When an O atom (bonded to C and Ir; one of 3 alike) of intact adsorbed Ir(acac)3 on bare Ir(111) (coverage 0.63 per nm²) is calculated with r2SCAN+rVV10, the d(O–C) is 1.28 Å, the d(O–Ir) is 2.00 Å and the z − z(top heavy atom of the adsorbate-free surface) is 4.5 Å.

We ran r2SCAN+rVV10 on an O atom (in C5H14OSbSeSi; bonded to C and Sb; accepting an H bond from O) of the adsorbed product of the step O-Sb(OEt)2* + Se(SiMe3)2 → O-Sb(OEt)(Se(SiMe3))* + SiMe3(OEt) (earlier: Sb(OEt)3 binds at O-H and loses OEt as EtOH) on α-cristobalite SiO₂(101) surface with 4.9 single silanol groups per nm² (coverage 0.61 per nm²) (remark: the product may have lower forms) and found that its d(O–C) is 1.44 Å, its d(O–Sb) is 1.98 Å, its r(H···A) as hydrogen-bond acceptor from O–H is 1.66 Å and its z − z(top heavy atom of the adsorbate-free surface) is 1.3 Å.

When an O atom (bonded to C, and to Zn of the surface; accepting an H bond from O) of intact adsorbed HCOOH on hydroxylated w-ZnO(0001) with a bridging OH coverage of 5.6 nm⁻² (coverage 0.92 per nm²) is calculated with r2SCAN+rVV10 (remark: the slab has an unscreened polarization field; at best metastable, as a reacted form is lower; a bond of the surface opens), the d(O–C) is 1.29 Å, the length of the O-Zn bond to the substrate is 1.98 Å, the r(H···A) as hydrogen-bond acceptor from O–H is 2.06 Å and the z − z(top heavy atom of the adsorbate-free surface) is 0.6 Å.

When an O atom (in C5MoO5; bonded to C and Mo) of reacted Mo(CO)6 (split into C5MoO5 (on Pt) and CO (on Pt)) on bare (111)-oriented platinum surface (coverage 0.94 per nm²) is calculated with r2SCAN+rVV10 (remark: other products may be lower), the d(O–C) is 1.23 Å, the d(O–Mo) is 2.36 Å and the z − z(top heavy atom of the adsorbate-free surface) is 2.5 Å.

When an O atom (bonded to C, and to Pd of the surface) of intact adsorbed HCOOH on bare Pd(111) (coverage 0.95 per nm²) is calculated with r2SCAN+rVV10, the d(O–C) is 1.22 Å, the length of the O-Pd bond to the substrate is 2.20 Å and the z − z(top heavy atom of the adsorbate-free surface) is 2.3 Å.

When an O atom (in C2F3O2; bonded to C, and to 2 Y of the surface) of the adsorbed product of the step OH* + CF3COOH → O2CCF3* + H2O on hydroxylated cubic bixbyite Y₂O₃(111) (3.1 bridging OH/nm²) (coverage 0.52 per nm²) is calculated with r2SCAN+rVV10 (remark: the product may have lower forms), the d(O–C) is 1.26 Å, the smallest r(O–Y) to a substrate atom is 2.62 Å, the maximum O–Y bond distance to the substrate is 2.63 Å and the z − z(top heavy atom of the adsorbate-free surface) is 0.3 Å.

We ran RPBE at r2SCAN's lattice on the Al_Si-Oᵢ complex in 4H-carborundum (P6₃mc) (4H polytype, charge +1, Cs symmetry) and found that its d(O–C) at the defect is 1.339 Å and its d(Al–O) at the defect is 1.914 Å.

When an O atom (in C5HF6O2; bonded to C, and to Hf of the surface) of reacted hexafluoroacetylacetone (enol) (split into C5HF6O2 (on Hf and O) and H (on O)) on clean (001)-oriented monoclinic HfO₂ surface (coverage 0.95 per nm²) is calculated with r2SCAN+rVV10 (remark: the surface is metastable, as it has a lower form; other products may be lower), the d(O–C) is 1.34 Å, the length of the O-Hf bond to the substrate is 2.02 Å and the z − z(top heavy atom of the adsorbate-free surface) is 1.1 Å.

We ran r2SCAN+rVV10 on an O atom (in C2F3O2; bonded to C, and to Sn of the surface) of the adsorbed product of the step OH* + CF3COOH → O2CCF3* + H2O on hydroxylated rutile SnO₂(110) with terminal OH groups at 4.7 per nm² and bridging OH groups at 4.7 per nm² (coverage 0.78 per nm²) (remark: the product may have lower forms) and found that its d(O–C) is 1.28 Å, its length of the O-Sn bond to the substrate is 2.08 Å and its z − z(top heavy atom of the adsorbate-free surface) is 0.1 Å.

We ran r2SCAN+rVV10 on an O atom (in C3CoO3; bonded to C) of reacted Co(CO)3(NO) (split into C3CoO3 (on Si and Ti), N (on Si and Ti) and O (on Si and Ti)) on TiSi₂(001) (Strukturbericht C54, clean surface) (coverage 0.64 per nm²) (remark: the thin slab distorts; the surface is metastable, as it has a lower form; other products may be lower) and found that its d(O–C) is 1.15 Å and its z − z(top heavy atom of the adsorbate-free surface) is 3.2 Å.

We ran r2SCAN+rVV10 on an O atom (in C9H21O3Ti; bonded to C and Ti, and to Zr of the surface) of the adsorbed product of the step O-H* + Ti(OiPr)4 → O-Ti(OiPr)3* + iPrOH on ZrO₂(001) (monoclinic, hydroxylated, bridging OH at 7.5 nm⁻²) (coverage 0.93 per nm²) (remark: the product may have lower forms) and found that its d(O–C) is 1.44 Å, its d(O–Ti) is 1.94 Å, its length of the O-Zr bond to the substrate is 2.28 Å and its z − z(top heavy atom of the adsorbate-free surface) is 0.9 Å.

When an O atom (in C5H7O2, which has no bond to the surface; bonded to C; accepting 3 H bonds from N; one of 2 alike) of reacted acetylacetone (enol) (split into C5H7O2 (with no bond to the surface) and H (on N)) on β-Si₃N₄ (10-10) with surface densities of 4.5 nm⁻² for NH₂ and 4.5 nm⁻² for NH (coverage 0.76 per nm²) is calculated with r2SCAN+rVV10 (remark: other products may be lower), the d(O–C) is 1.25 Å, the shortest H···acceptor distance among hydrogen bonds accepted from N is 2.03 Å and the z − z(top heavy atom of the adsorbate-free surface) is 0.3 Å.

We ran r2SCAN+rVV10 on an O atom (in C2H3O2; bonded to C, and to Al of the surface; accepting an H bond from O; one of 2 alike) of reacted acetic acid (split into C2H3O2 (on Al) and H (on O)) on clean α-Al₂O₃(1-102) slab (coverage 0.82 per nm²) (remark: other products may be lower) and found that its d(O–C) is 1.28 Å, its length of the O-Al bond to the substrate is 1.89 Å, its r(H···A) as hydrogen-bond acceptor from O–H is 2.07 Å and its z − z(top heavy atom of the adsorbate-free surface) is 1.5 Å.

We ran r2SCAN+rVV10 on an O atom (bonded to C; one of 2 alike) of intact adsorbed Mo(CO)6 on bare (110)-oriented tantalum surface (coverage 0.81 per nm²) and found that its d(O–C) is 1.15 Å and its z − z(top heavy atom of the adsorbate-free surface) is 4.4 Å.

We ran r2SCAN+rVV10 on an O atom (bonded to C and Si, and to Ru of the surface; one of 2 alike) of intact adsorbed Si(nPr)(OMe)3 on bare (0001)-oriented ruthenium surface (coverage 0.63 per nm²) and found that its d(O–C) is 1.45 Å, its d(O–Si) is 1.66 Å, its length of the O-Ru bond to the substrate is 2.26 Å and its z − z(top heavy atom of the adsorbate-free surface) is 2.3 Å.